Calculated properties

crystal; space group; theory; mean electron mass [m_e]
K3PaO4; P2/c; r²SCAN; 11.00
NH4Sb4F13; I-4; r²SCAN; 2.00
Th2H2TeS2; R-3m; r²SCAN+rVV10; 2.50
MnCrTi(PO4)3; R3c; r²SCAN+U; 30.00
BaCa2MnSe4; Cmcm; r²SCAN+rVV10; 0.70
SrPrCuTe3; Cmcm; r²SCAN+rVV10; 0.56
BaZnB2O5; C2; r²SCAN; 0.53
TiCl4·5H2O; C2/c; r²SCAN+rVV10; 7.90
RbTlCa2F6; Fm-3m; r²SCAN; 0.80
Zr2Pd2AlSb; I-42d; r²SCAN; 0.68
K5AgBr6; C2/m; r²SCAN+rVV10; 0.42
C7H7BrO; P2_1; r²SCAN+rVV10; 1.70
RbKZn2As2; P-3m1; r²SCAN+rVV10; 0.10
C12H10CrO3S; P21; r²SCAN+rVV10; 9.70
Cs2As2O5; P1; r²SCAN; 1.10
KAgAl2Cl8; R-3; r²SCAN+rVV10; 0.49
MnHClF2; P2_1/m; r²SCAN+U+rVV10; 0.51
Sm2Hf2O5S2; I4/mmm; r²SCAN; 0.57
NaLi3TiSe4; P-43m; r²SCAN+rVV10; 2.50
C2H8NO6P; P2_1/c; r²SCAN+rVV10; 39.00
Pb8MnSi6O21; R-3c; r²SCAN+U; 2.00
NaLiCl2; P4/mmm; r²SCAN; 0.45
BiCuP2Se6; P-31c; r²SCAN+rVV10; 0.22
K4Ge2O[B4O8(OH)]2; C2/c; r²SCAN; 0.79